Calculated properties

CaPt4Ag (F-43m) | r²SCAN | computed band-gap energy: 0.00 eV
BaMg<sub>2</sub>Ag<sub>2</sub>Sn<sub>2</sub> (R-3m) | r²SCAN | average QTAIM atomic volume of Ba: 30.6 Å^3 | average QTAIM atomic volume of Mg: 7.1 Å^3 | average QTAIM atomic volume of Ag: 28.0 Å^3 | average QTAIM atomic volume of Sn: 39.4 Å^3
YBi<sub>2</sub>O<sub>4</sub>F (P4/mmm) | r²SCAN | per-atom electron population of the occupied Y(4d) states: 1.1 | Y 4d-band center vs. VBM (occupied states): -2.87 eV | per-atom electron population of the occupied Bi(6s) states: 1.7 | Bi 6s-band center vs. VBM (occupied states): -8.09 eV | per-atom electron population of the occupied Bi(6p) states: 1.4 | Bi 6p-band center vs. VBM (occupied states): -3.31 eV
Pd<sub>12</sub>AlSn<sub>3</sub> (P4/mmm) | r²SCAN | ⟨ε<sub>2</sub>^inter⟩ (800–2500 nm): 40
Rb<sub>2</sub>AgNbTe<sub>4</sub> (Fddd) | r²SCAN+rVV10 | shortest Nb–Te distance: 2.63 angstrom | shortest Ag–Te distance: 2.78 angstrom | shortest Rb–Te distance: 3.71 angstrom
C<sub>15</sub>H<sub>14</sub>N<sub>2</sub>O<sub>2</sub> (P-1) | r²SCAN+rVV10 shifted to the HSE06 gap | threshold energy for direct absorption of 1 per micrometer: 4.55 eV | computed E<sub>onset</sub> − E<sub>g</sub>: 0.13 eV | threshold energy for direct absorption of 10 per micrometer: 4.73 eV | optical absorption coefficient for vertical transitions at a wavelength of 589 nm: 0.00 per μm | η<sub>max</sub> of an ideal 0.5 μm thick solar cell (direct transitions only): 0.0 %
Zr4ZnSb (P4/mcc) | r²SCAN | per-atom electron population of the occupied Zr(4d) states: 3.2 | barycentre of the filled part of the Zr 4d band referenced to the Fermi energy: -1.31 eV | per-atom electron population of the occupied Zn(3d) states: 9.9 | barycentre of the filled part of the Zn 3d band referenced to the Fermi energy: -7.01 eV | per-atom electron population of the occupied Sb(5s) states: 1.5 | barycentre of the filled part of the Sb 5s band referenced to the Fermi energy: -10.44 eV
YCuZn (C2/m) | r²SCAN | electronic density of states at the Fermi level N(E<sub>F</sub>): 0.58 per eV per atom